Simulation summary

We ran r2SCAN on hexagonal Hf$_{4}$GaC$_{2}$Se [P$\bar{6}$m2] and found that its near-Fermi-level density of states (DOS, window half-width ≈ 0.4 eV) is 0.232 states/eV per atom.
We ran PBEsol on a neutral Pt vacancy in BaPtIn3 [P4/nmm] (30-atom cell) and found that its near-Fermi-level density of states (DOS, window half-width ≈ 0.4 eV) is 0.509 states/eV per atom.